Task: estimate the DFT-r2SCAN result for the (112̄0) face of Fe₃Ga₂ [No. 166] (4.0 Å film).
Answer: density of states within about 0.2 eV of the Fermi level 0.623 states/eV per atom, spin polarisation near the Fermi level -24.91 % and largest spin moment on one atom 2.892 μB

Q: What does DFT-r2SCAN give for the (110) face of NiZnAl₄ [No. 141] (6.1 Å film)?
A: The density of states within about 0.2 eV of the Fermi level is 0.462 states/eV per atom.

Q: What does N12 give for the (110) face of Sc₃ZnAl₂ [No. 123] (9.3 Å film)?
A: The density of states within about 0.2 eV of the Fermi level is 0.780 states/eV per atom.

Task: estimate the DFT-HSE06 result for the (100) face of V₇Rh [No. 139] (6.3 Å film).
Answer: density of states within about 0.2 eV of the Fermi level 0.864 states/eV per atom

Q: What does DFT-HSE06 give for the (101) face of Ni₈P [No. 139] (9.4 Å film) (remark: doubtful: the cells may be in different spin or electronic states, so their differences needn't come from the stated change)?
A: The density of states within about 0.2 eV of the Fermi level is 0.210 states/eV per atom, the spin polarisation near the Fermi level is -5.72 % and the largest spin moment on one atom is 1.017 μB.

Q: What does DFT-r2SCAN give for the (110) face of Hf₂C [No. 227] (8.1 Å film)?
A: The density of states within about 0.2 eV of the Fermi level is 0.880 states/eV per atom.

Q: What does DFT-PBEsol give for CaAg₂Ga [No. 166]?
A: The density of states within about 0.2 eV of the Fermi level is 0.375 states/eV per atom and the mean Fermi velocity is 8.632 10⁵ m/s.

Q: What does r²SCAN+SOC give for TaRh₄Al₅ [No. 123]?
A: The density of states within about 0.2 eV of the Fermi level is 0.292 states/eV per atom.

Q: What does DFT-PBEsol give for the (100) face of MoRu₄Al₃ [No. 139] (4.2 Å film)?
A: The density of states within about 0.2 eV of the Fermi level is 1.301 states/eV per atom.

Q: What does DFT-r2SCAN give for the (001) face of Hf₂V₂C₃ [No. 12] (10.0 Å film)?
A: The density of states within about 0.2 eV of the Fermi level is 0.450 states/eV per atom, the spin polarisation near the Fermi level is 37.55 % and the largest spin moment on one atom is 1.196 μB.

Q: What does optPBE-vdW give for a (001) surface slab of Pd₂Au₅Ag₂ (about 8 Å thick (on the ordered crystal's own axes), with Zn for the outermost Au)?
A: The density of states within about 0.2 eV of the Fermi level is 0.344 states/eV per atom.

Task: estimate the DFT-PBEsol result for the (110) face of TiMoSn [No. 139] (6.7 Å film).
Answer: density of states within about 0.2 eV of the Fermi level 1.059 states/eV per atom

Task: estimate the DFT (LDA) result for the (110) face of Ag₂Cu₇ [No. 71] (8.4 Å film).
Answer: density of states within about 0.2 eV of the Fermi level 0.290 states/eV per atom

Q: What does DFT-PBEsol give for the (110) face of RuCuAl₂ [No. 225] (4.2 Å film)?
A: The density of states within about 0.2 eV of the Fermi level is 0.539 states/eV per atom.

Task: estimate the DFT-PBEsol result for the (112̄0) face of AgCu₂ [No. 151] (8.4 Å film).
Answer: density of states within about 0.2 eV of the Fermi level 0.288 states/eV per atom

Q: What does DFT-HSE06 give for the (100) face of Fe₃Co [No. 129] (5.6 Å film)?
A: The density of states within about 0.2 eV of the Fermi level is 0.295 states/eV per atom, the spin polarisation near the Fermi level is -7.17 % and the largest spin moment on one atom is 3.335 μB.

Q: What does HISS give for a (010) surface slab of LaRu₂B₂ (about 9 Å thick)?
A: The density of states within about 0.2 eV of the Fermi level is 0.318 states/eV per atom.

Task: estimate the DFT-PBEsol result for the (100) face of Nb₆NiCu [No. 139] (9.3 Å film).
Answer: density of states within about 0.2 eV of the Fermi level 1.031 states/eV per atom

Task: estimate the DFT-r2SCAN result for TaNb2Ge6 [C222].
Answer: density of states within about 0.2 eV of the Fermi level 0.389 states/eV per atom

Q: What does DFT-HSE06 give for a (100) surface slab of V₂MoAu (about 9 Å thick (on the ordered crystal's own axes)) (remark: doubtful: the cells may be in different spin or electronic states, so their differences needn't come from the stated change)?
A: The density of states within about 0.2 eV of the Fermi level is 0.559 states/eV per atom.

Task: estimate the DFT-PBEsol result for the (110) surface of MgPtIn [F-43m] (6.7 Å film) (remark: doubtful).
Answer: density of states within about 0.2 eV of the Fermi level 0.472 states/eV per atom

Task: estimate the optPBE-vdW result for the (001) surface of IrPt8 [I4/mmm] (7.8 Å film).
Answer: density of states within about 0.2 eV of the Fermi level 1.662 states/eV per atom

Task: estimate the r²SCAN+D3(BJ) result for the (112̄0) face of Zr₃NbAl₂C₂ [No. 156] (8.1 Å film).
Answer: density of states within about 0.2 eV of the Fermi level 0.557 states/eV per atom

Task: estimate the r²SCAN+SOC result for the (112̄0) face of Hf₂ZnN [No. 166] (9.6 Å film).
Answer: density of states within about 0.2 eV of the Fermi level 0.458 states/eV per atom

Q: What does rMS-RPBEl give for Li₂MgIn [No. 225]?
A: The density of states within about 0.2 eV of the Fermi level is 0.301 states/eV per atom and the mean Fermi velocity is 10.11 10⁵ m/s.

Task: estimate the DFT-PBEsol result for the (112̄0) face of Cu₄Al₃ [No. 160] (6.8 Å film).
Answer: density of states within about 0.2 eV of the Fermi level 0.321 states/eV per atom

Task: estimate the DFT-PBEsol result for InBP₂ [No. 160].
Answer: density of states within about 0.2 eV of the Fermi level 0.124 states/eV per atom, shear modulus (Hill average) 39.60 GPa, Young's modulus (Hill average) 102.9 GPa, elastic constant C11 122.1 GPa, elastic constant C12 49.72 GPa and elastic constant C13 54.60 GPa

Task: estimate the r²SCAN+SOC result for the (110) face of TiW₃ [No. 225] (6.7 Å film).
Answer: density of states within about 0.2 eV of the Fermi level 0.962 states/eV per atom

Q: What does DFT-PBEsol give for the (110) face of VMo₃ [No. 225] (4.4 Å film)?
A: The density of states within about 0.2 eV of the Fermi level is 1.276 states/eV per atom.

Task: estimate the DFT-r2SCAN result for TaNbNi [No. 69].
Answer: density of states within about 0.2 eV of the Fermi level 0.988 states/eV per atom

Task: estimate the HISS result for the (110) surface of Ta5Ru3 [P4/mmm] (4.5 Å film) (remark: doubtful).
Answer: density of states within about 0.2 eV of the Fermi level 0.787 states/eV per atom

Task: estimate the r²SCAN+SOC result for the (101) face of Sr₃Ti₂O₆ [No. 139] (11.5 Å film).
Answer: density of states within about 0.2 eV of the Fermi level 0.392 states/eV per atom